Q: What does r²SCAN+D3(BJ) give for a freestanding sheet of monoclinic CoAsO4 (C2/m) (2 layers thick)?
A: The IP is 7.74 eV.

Task: estimate the HSE12s result for the (010) face of orthorhombic KAuSe (Cmcm) (slab thickness = 12.2 Å).
Answer: IP 4.99 eV

Q: What does r²SCAN give for a freestanding sheet of triclinic ZnAs2F12 (P-1) (1-layer)?
A: The IP is 11.26 eV.

Task: estimate the r²SCAN+D3(BJ) result for a freestanding sheet of monoclinic TaMoSe4 (Cm) (2 layers thick).
Answer: IP 5.39 eV

Task: estimate the r²SCAN+D3(BJ)-ATM result for the (11-20) surface of K4BeP2 (R-3m) (8.3 Å film).
Answer: IP 2.75 eV

Task: estimate the HSE06+D3 result for a freestanding sheet of monoclinic rhodium tribromide (C2/m) (4 layers thick).
Answer: IP 7.05 eV

Task: estimate the HSE12 result for the (110) face of orthorhombic AgBi3O4Br2 (Amm2) (slab thickness = 3.9 Å).
Answer: IP 7.13 eV

Q: What does r²SCAN+rVV10 give for the (11-20) face of rhombohedral NaScS2 (R-3m) (slab thickness = 7.4 Å)?
A: The IP is 5.44 eV.

Q: What does TASK give for the (010) face of monoclinic Mg2CdSe3 (Cc) (slab thickness = 19.0 Å)?
A: The IP is 6.52 eV.

Q: What does HSE give for a freestanding sheet of WSTe?
A: The IP is 5.34 eV.

Q: What does GGA-PBEsol give for the V_Hf^{0} defect (next to 4 Se and 2 Te) in a sheet of HfSeTe (periodic cell with 27 atoms) (remark: doubtful)?
A: The IP is 5.22 eV.

Task: estimate the r²SCAN result for the (11-20) face of trigonal YTlGeBr6 (P312) (slab thickness = 14.4 Å).
Answer: IP 6.74 eV

Task: estimate the r²SCAN+rVV10 result for the (11-20) face of trigonal Pb3Se2Te (P-3m1) (slab thickness = 4.4 Å).
Answer: IP 4.99 eV

Q: What does WC give for the (001) surface of Ba2MgO3 (C2/c) (18.7 Å film)?
A: The IP is 3.57 eV.

Task: estimate the r²SCAN result for a (11-20)-oriented film of ordered Mg0.25Zn0.75Te (approximately 11 Å thick, with S on the outermost Te sites).
Answer: IP 5.58 eV

Task: estimate the WC result for the (11-20) face of trigonal NaAg2TlSe2 (P-3m1) (slab thickness = 6.7 Å).
Answer: IP 4.87 eV